DFT results

Crystal; Space group; Case; Functional; ΔM_net [μB]
Ba3FeSbO7; I4mm; neutral O vacancy, site 2a at 0 0 0.69, O-rich; r²SCAN+U; 0.0
ZnV₂O₄; I4₁/a; neutral O monovacancy, O-rich conditions; r²SCAN+U; 0.0